Simulation summary

RbPd2F5 (Imma, orthorhombic) by r2SCAN meta-GGA → mean net atomic charge of Rb from Bader analysis 0.93 e, mean net atomic charge of Pd from Bader analysis 1.20 e, mean net atomic charge of F from Bader analysis -0.67 e
K2Mg2SbAs (P4mm) by r2SCAN+rVV10 → modulus of the antimony nuclear quadrupole coupling e²Qq/h 72.3 MHz, max. NQR freq. (Sb) 21.7 MHz, electric field gradient Vzz at As -1.42 ×10²¹ V/m², EFG asymmetry (As) 0.00, modulus of the arsenic nuclear quadrupole coupling e²Qq/h 10.7 MHz, max. NQR freq. (As) 5.35 MHz
Li2UZrO6 (R3, rhombohedral) by r2SCAN meta-GGA → energy difference between the first and second conduction bands 0.53 eV, effective hole mass 2.6 mₑ, hole DOS mass mdh 8.8 mₑ, effective DOS Nv (T = 300 K) 6.6e+20 cm^-3, energy separation between the two highest valence bands 0.22 eV
Ca3Zn2Ga3 (Cmcm, orthorhombic) by r2SCAN meta-GGA → ρλ along the worst axis 27.8 ×10⁻¹⁶ Ω m²